{"formula": "P43212 Y2Ge2O7(001) on I-42d AgInTe2(001)", "xc": "r2SCAN+rVV10", "shortest nearest-neighbor distance across the interface [Å]": 2.14}
{"formula": "Pm-3m CoAl(110) on F-43m CuBr(110)", "xc": "r2SCAN+rVV10", "shortest nearest-neighbor distance across the interface [Å]": 2.44, "interfacial dipole energy [eV]": -0.0410}
{"formula": "hexagonal SrAgP(0001) with a bcc Cs(111) overlayer", "xc": "r2SCAN+rVV10", "shortest nearest-neighbor distance across the interface [Å]": 3.59, "interfacial dipole energy [eV]": 0.443}
{"formula": "Pm-3m LaZn(100) on Fm-3m NaH(100), fit 2", "xc": "r2SCAN+rVV10", "shortest nearest-neighbor distance across the interface [Å]": 1.80, "interfacial dipole energy [eV]": 2.62}
{"formula": "cubic Si(111) with a tetragonal Ti4O5(101) overlayer", "xc": "r2SCAN+rVV10", "shortest nearest-neighbor distance across the interface [Å]": 2.50, "interfacial dipole energy [eV]": -1.27}
{"formula": "α-CaF2(111) with a trigonal PtSe2(0001) overlayer", "xc": "r2SCAN+rVV10", "shortest nearest-neighbor distance across the interface [Å]": 3.27, "interfacial dipole energy [eV]": -0.135}
{"formula": "Pmmn Cu3Al(001) on R-3m NaYS2(0001)", "xc": "r2SCAN+rVV10", "shortest nearest-neighbor distance across the interface [Å]": 2.77, "interfacial dipole energy [eV]": 1.56}
{"formula": "orthorhombic In4Te3(010) with a cubic YZn(111) overlayer", "xc": "r2SCAN+rVV10", "shortest nearest-neighbor distance across the interface [Å]": 2.68, "interfacial dipole energy [eV]": -1.72}